{"formula": "YAG (yttrium aluminum garnet)", "case": "point defect Ce(Al), on the 16a site with 6 O neighbours at a mean 1.92 Å", "xc": "HSE06", "remark": "a charge may not be stable; the carriers may be the host's own; not checked against measurements", "q_min (lowest stable charge state) [e]": -1}